Calculated properties

Compound; Space group; Functional; Remark; Alloy formation enthalpy from the C2/m parent compounds Nb₂O₅ and V₂O₅ [meV per atom]
NbV₃O₁₀; P1; PET-OMAD-S (machine-learned potential); doubtful: the cell and its end members may not have kept one structure; 21.47
NbVO5; P-1; r²SCAN; doubtful: the cell and its end members may not have kept one structure; 22.62